Simulation summary

Task: estimate the r2SCAN+rVV10 result for a surface Si atom (bonded to 3 N, and to O of the adsorbate; 1.8 Å below the adsorbate-free surface's top heavy atom) beside reacted 2,2,6,6-tetramethyl-3,5-heptanedione (enol) (inserted into a surface Si-N bond) on a-Si₃N₄ with 4.3 NH₂/nm² and 4.3 NH/nm² (adsorbate coverage of 0.43 per nm²) (remark: one small patch, and a learned potential made the glass; the surface is metastable, as it has a lower form; other products may be lower).
Answer: shortest bond length Si-N 1.71 Å, longest bond length Si-N 1.80 Å and bond length Si-O (to the adsorbate) 1.66 Å